Simulation summary

| Crystal | Space group | Theory | Result |
|---|---|---|---|
| tetragonal Ti₅B₂Te | I4/mcm | r2SCAN | nearest neighbours (B–B) 1.96 Å; nearest neighbours (Ti–B) 2.33 Å; nearest neighbours (Ti–Te) 2.74 Å |
| orthorhombic CoFe₅Ta₆ | Immm | r2SCAN | volume 14.4 Å³/atom |
| tetragonal WNb₅Ta₂ | I4/mmm | r2SCAN | field gradient Vzz (Ta) 1.69 ×10²¹ V/m²; field gradient's asymmetry (Ta) 0.00; quadrupole coupling size (Ta) 129 MHz; highest NQR line (Ta) 27.7 MHz; field gradient Vzz (W) -2.62 ×10²¹ V/m²; field gradient's asymmetry (W) 0.00 |
| AgZnCrF6 | P-31c | r2SCAN+U | mean spins with what they induce (Cr) 3 μB |
| rhombohedral Fe₃Ti₂Ge₂ | R3m | r2SCAN | mean Bader basin volume (Ti) 9.9 Å³; mean Bader basin volume (Fe) 13.2 Å³; mean Bader basin volume (Ge) 17.2 Å³ |
| CaLaSn | P4/nmm | r2SCAN | magnetisation 0.12 T; spin polarisation at Fermi level 90 % |
| TaPt9Sn2 | P4/mmm | r2SCAN | electrons per atom (filled shells, Sn 5p) 2.6; band centre from the Fermi level (filled shells, Sn 5p) -5.64 eV |
| monoclinic InZnMg₃ | C2/m | r2SCAN | interband ε2 (0.5 eV) 105; interband ε2 (0.75 eV) 81; interband ε2 (1 eV) 68; interband ε2 (1.25 eV) 45; interband ε2 (1.5 eV) 32; interband ε2 (2 eV) 18 |
| MgAl2 | P63/mmc | r2SCAN | electrons per atom (filled shells, Al 3p) 2.5; band centre from the Fermi level (filled shells, Al 3p) -3.82 eV |
| orthorhombic ZnRu₆Zr₅ | Immm | r2SCAN | colour CIELAB (L*) 75; colour CIELAB (a*) 2; colour CIELAB (b*) -2; colour CIELAB (C*) 3 |
| orthorhombic ZrCoCe₂S₅ | Cmc2₁ | r2SCAN | formation energy -1.91 eV/atom |
| orthorhombic Pb₄RaSe₅ | Immm | r2SCAN+rVV10 | mean Bader basin volume (Ra) 30.5 Å³; mean Bader basin volume (Pb) 26.7 Å³; mean Bader basin volume (Se) 34.6 Å³ |
| monoclinic V₂K₂Rb₂O₇ | C2/m | r2SCAN | energy above hull 28 meV/atom; cohesive energy 4.94 eV/atom; density 3.18 g/cm³ |
| rhombohedral NaAgB₂F₈ | R-3 | r2SCAN | mean Bader charge (Na) 0.93 e; mean Bader charge (Ag) 0.87 e; mean Bader charge (B) 2.52 e; mean Bader charge (F) -0.85 e |
| ScGaO3 | R-3 | r2SCAN | mean Bader charge (Sc) 2.09 e; mean Bader charge (Ga) 2.00 e; mean Bader charge (O) -1.36 e |
| orthorhombic Ti₂Mg₃O₇ | Cmc2₁ | r2SCAN+SOC | r2SCAN gap with the coupling 3.34 eV |